Calculated properties

Q: What does r²SCAN on HSE06 geometries give for the indium-vacancy pair (In_Ga–V_Ga) in β-Ga2O3 in C2/m (charge -1, spin 1, on the Ga site with 4 O at a mean 1.84 Å and the Ga site with 6 O at a mean 2.00 Å, about Cs symmetry, nucleus: In with 6 O at 2.08 to 2.23 Å, part of the defect, 3.51 Å from the atom with the most spin)?
A: The quadrupole coupling eQVzz/h of ¹¹⁵In is 128 MHz and the net spin on the atom (in its Voronoi cell) is 0.000 electrons.

Task: estimate the r²SCAN on HSE06 geometries result for the germanium-vacancy pair (Ge_Al–V_N) in wurtzite AlN in P63mc (charge -3, spin 1/2, about Cs symmetry, nucleus: N with 4 Al at 1.88 to 1.92 Å, 3.76 Å from the atom with the most spin, mean of 2 alike) (remark: in a test radical the isotropic part was over 25% off the all-electron value).
Answer: isotropic ¹⁴N hyperfine coupling a 12.1 MHz and axial ¹⁴N hyperfine coupling b (A∥ = a + 2b) 1.74 MHz

Q: What does r2SCAN give for Ti substituting for Ru at the Σ9 (221)[1-10] symmetric tilt grain boundary in CsCl-type RuAl (substituting on the most compressed Ru site, one solute atom per 0.80 nm²) (remark: not checked against measurements)?
A: The segregation energy from a substitutional site in bulk RuAl (negative if bound) is -0.05 eV.

Q: What does HSE06//r²SCAN+rVV10 give for GaN(10-10) terminated by one OH per top Ga and one H per top N, after OH→Br substitution of 4.1 per nm² (in-plane supercell area: 0.99 nm2)?
A: The shift of the vacuum level from the unmodified surface (against the potential deep in the slab) is 0.78 eV.

Task: estimate the PBEsol at r²SCAN's lattice result for the sulfur-sulfur pair (S_C–S_C) in diamond (C) (charge -1, Cs symmetry, atom: the defect's S, with 6 C and 1 S as neighbours).
Answer: single-atom (Einstein) wavenumber (stiffest axis, with all other atoms held) 767 cm-1

Task: estimate the CCSD(T) with measured sublimation enthalpies and rev-vdW-DF2's formation energy of the solid result for the deposition of NiSi2(s) from Ni(CH2CHCH2)2(g) and 2 Si2H6(g), releasing 2 SiH3CH2CHCH2(g) and 3 H2(g).
Answer: reaction enthalpy at 298 K -3.01 eV

Q: What does r2SCAN give for AlAs in F-43m (in shear on (001) along [110], other stresses relaxed)?
A: The lowest phonon frequency (over a small supercell's wavevectors without the translations, negative if imaginary, at 28% shear strain) is 2.02 THz.

Task: estimate the PBEsol on HSE06 geometries result for a rhenium atom occupying a silicon lattice site in β-Si3N4 (charge +1, spin 1, about Cs symmetry, nucleus: Re with 4 N at 1.85 to 1.94 Å, part of the defect and with the most spin).
Answer: net spin on the atom (in its Voronoi cell) 1.209 electrons